{"compound": "Ni2Al3", "space_group": "No. 164", "system": "V_{Ni}^{×} center, μ_Ni taken from the elemental phase", "method": "r2SCAN+rVV10 on rescaled r2SCAN geometries", "remark": "not checked against measurements", "formation energy E_f [eV]": 2.15}
{"compound": "SiCl4 adsorbed on hydroxylated wurtzite ZnO(0001) with 5.6 bridging OH per nm²", "system": "associative (non-dissociative) adsorption at 0.92 nm⁻²", "method": "r2SCAN+rVV10", "remark": "not checked against measurements; the slab has an unscreened polarization field; at best metastable, as a reacted form is lower in r2SCAN+rVV10; a bond of the surface opens", "adsorbate binding energy E_b (more negative = stronger binding) [eV]": -1.85}